## CaAg11Zn (space group P-1)
DFT-r2SCAN results
N(E) within ~0.4 eV of EF: 0.297 states/eV per atom

## strontium rhodium copper antimonide Sr₂Rh₄CuSb₃ (space group P4̄m2)
OFR2 results
N(E) within ~0.4 eV of EF: 0.657 states/eV per atom

## Mg₆Y₂Zr intermetallic (space group P6/mmm), neutral zirconium-on-yttrium antisite defect (Zr(Y)), supercell size: 27 atoms
DFT (LDA) results
N(E) within ~0.4 eV of EF: 0.817 states/eV per atom

## CuSe₃Te₄Y₈ (space group R3̄m)
DFT-PBEsol results
N(E) within ~0.4 eV of EF: 0.489 states/eV per atom

## Hf6AlAs2 (space group P-62m)
DFT-HSE06 results
N(E) within ~0.4 eV of EF: 0.255 states/eV per atom

## zirconium platinum germanide ZrPtGe (space group Pnma)
r²SCAN+SOC results
N(E) within ~0.4 eV of EF: 0.251 states/eV per atom

## hafnium niobium nickel silicide HfNbNiSi₂ (space group C2/m)
r²SCAN+SOC results
N(E) within ~0.4 eV of EF: 0.478 states/eV per atom

## silver copper tin antimonide Ag₁₁CuSn₃Sb (space group Pmm2), neutral antimony-on-silver antisite defect (Sb(Ag)) (site 5 of 6), supercell size: 32 atoms
DFT-PBEsol results
N(E) within ~0.4 eV of EF: 0.273 states/eV per atom

## S₃SeVW (space group P3m1)
r²SCAN+D3(BJ) results
N(E) within ~0.4 eV of EF: 0.180 states/eV per atom
spin polarisation of the electronic states near the Fermi level: -47.95 %
highest spin moment of any atom: 0.973 μ_B

## IrSn₂ intermetallic (space group Fm3̄m), substitutional sodium on the iridium site (Na(Ir)), substituted fraction x = 1/8
DFT-HSE06 results
N(E) within ~0.4 eV of EF: 0.278 states/eV per atom

## Ca₃GeP₆Sn₅ (space group Cm)
r²SCAN+rVV10 results
N(E) within ~0.4 eV of EF: 0.111 states/eV per atom
mixing energy relative to CaGe₂P₂ and CaSn₂P₂ in the R3̄m structure: 5.064 meV atom⁻¹

## zirconium aluminum boride ZrAl₁₇B₃₆ (space group R3̄m)
DFT-PBEsol results
N(E) within ~0.4 eV of EF: 0.115 states/eV per atom